1. C12H12CuN2O2S in P-1: r2SCAN+rVV10 valence-band separation E$_{v1}$ − E$_{v2}$ within the VBM spin channel 0.13 eV
2. Cs2WS4 in Pnma: r2SCAN+rVV10 bulk elastic modulus 17 GPa
3. FeGaMn in Pnma: DFT-r2SCAN Mn 3d PDOS at E$_{F}$ (states/eV/Mn atom) 0.42, Fe 3d PDOS at E$_{F}$ (states/eV/Fe atom) 0.46, Ga 4s PDOS at E$_{F}$ (states/eV/Ga atom) 0.025, Ga 4p PDOS at E$_{F}$ (states/eV/Ga atom) 0.21
4. Al$_{2}$Sc in P6$_{3}$/mmc: DFT-r2SCAN volume-normalized absorption cross section of a small nanosphere in water (400–700 nm) 13 μm²/μm³, volume-normalized absorption cross section of a small nanosphere in water (700–1350 nm) 4.9 μm²/μm³
5. Cs4PaO2(CO3)3 in C2/c: DFT-r2SCAN magnitude of the Pa spin magnetic moment with spin-orbit coupling 0.17 Bohr magnetons, net spin moment with SOC 0.86 μB per formula unit
6. Ni$_{2}$O$_{6}$SnZr in R3: r2SCAN+U Sn–O nearest-neighbor distance 2.03 Å, Zr–O nearest-neighbor distance 2.04 Å, Ni–O nearest-neighbor distance 2.05 Å
7. BiHfNb in C2/m: DFT-r2SCAN bismuth 6p occupation number per atom 3.4, occupied Bi 6p band center relative to the Fermi level -2.94 eV
8. HO$_{3}$V in P2$_{1}$/m: r2SCAN+rVV10 enthalpy of formation -2.06 eV/atom
9. HfTi2B6 in P6/mmm: DFT-r2SCAN R(450 nm) 49 %, R(550 nm) 55 %, R(633 nm) 56 %, R(650 nm) 56 %
10. Mo$_{2}$Ni$_{3}$Si in Amm2: DFT-r2SCAN volume 12.0 Å3/atom
11. ordered Na$_{1.5}$Li$_{1.5}$ScF$_{6}$ in Ia-3d: DFT-r2SCAN Li–F nearest-neighbor distance 1.84 Å, Sc–F nearest-neighbor distance 2.02 Å, Na–F nearest-neighbor distance 2.40 Å
12. HfFeP in P-62m: DFT-r2SCAN enthalpy of formation -0.97 eV/atom
13. Ba6In2O in Fm-3m: DFT-r2SCAN magnetization 0.015 T, spin polarization P at the Fermi energy 34 %
14. F$_{6}$Fr$_{3}$Yb in R-3m: DFT-r2SCAN enthalpy of formation -3.38 eV/atom
15. O$_{4}$PRh in Imma: r2SCAN shifted to the HSE06 gap lowest photon energy with direct absorption coefficient α$_{dir}$ ≥ 1 μm⁻¹ 3.25 eV, computed E$_{onset}$ − E$_{g}$ 0.11 eV, lowest photon energy with direct absorption coefficient α$_{dir}$ ≥ 10 μm⁻¹ 3.80 eV, direct-transition absorption coefficient α(589 nm) 0.00 per μm, ideal PCE at 0.5 μm absorber thickness (direct transitions only) 2.5 %
16. NpO$_{4}$Rb in P2$_{1}$/c: r2SCAN shifted to the HSE06 gap + SOC lowest photon energy with direct absorption coefficient α$_{dir}$ ≥ 1 μm⁻¹ 3.02 eV, computed E$_{onset}$ − E$_{g}$ 0.23 eV, lowest photon energy with direct absorption coefficient α$_{dir}$ ≥ 10 μm⁻¹ 3.67 eV, direct-transition absorption coefficient α(589 nm) 0.00 per μm, ideal PCE at 0.5 μm absorber thickness (direct transitions only) 4.6 %
17. BaCa2Sn in Cmcm: DFT-r2SCAN Bader volume averaged over Ba sites 38.5 Å³, Bader volume averaged over Ca sites 22.1 Å³, Bader volume averaged over Sn sites 65.4 Å³
18. CaHfO$_{8}$P$_{2}$ in C2/m: r2SCAN shifted to the HSE06 gap lowest photon energy with direct absorption coefficient α$_{dir}$ ≥ 1 μm⁻¹ 6.43 eV, computed E$_{onset}$ − E$_{g}$ 0.21 eV, lowest photon energy with direct absorption coefficient α$_{dir}$ ≥ 10 μm⁻¹ 7.25 eV, direct-transition absorption coefficient α(589 nm) 0.00 per μm, ideal PCE at 0.5 μm absorber thickness (direct transitions only) 0.0 %
19. Ge$_{2}$In$_{6}$Ir in P-62m: DFT-r2SCAN germanium 4s occupation number per atom 1.4, occupied Ge 4s band center relative to the Fermi level -8.08 eV, germanium 4p occupation number per atom 2.8, occupied Ge 4p band center relative to the Fermi level -3.04 eV
20. CuSO4 in Pban: r2SCAN+rVV10 E$_{hull}$ 86 meV/atom, cohesive energy E$_{c}$ 4.28 eV/atom, theoretical density 3.86 g cm⁻³; vs expt.: CuSO4 (Pnma): cohesive energy = 4.1201 eV per atom (298.15 K, atomisation enthalpy at 298 K); CuSO4 (chalcocyanite, Pnma): density = 3.89 g/cm³ (calculated from the cell, X-ray cell)
21. Ge$_{6}$Np$_{4}$Ru$_{7}$ in Im-3m: DFT-r2SCAN theoretical density 12.1 g cm⁻³
22. KLi6ZrO6 in R-3m: DFT-r2SCAN computed E$_{CBM}$ − E$_{VBM}$ in the gapped spin channel 5.54 eV
23. C$_{9}$H$_{4}$S$_{4}$ in C2/c: r2SCAN+rVV10 shifted to the HSE06 gap computed E$_{onset}$ − E$_{g}$ 0.00 eV, lowest photon energy with direct absorption coefficient α$_{dir}$ ≥ 10 μm⁻¹ 2.89 eV, direct-transition absorption coefficient α(589 nm) 0.00 per μm, ideal PCE at 0.5 μm absorber thickness (direct transitions only) 8.6 %
24. ordered Mg$_{0.625}$Zn$_{0.375}$ in C2/m: DFT-r2SCAN zinc 3d occupation number per atom 10, occupied Zn 3d band center relative to the Fermi level -7.65 eV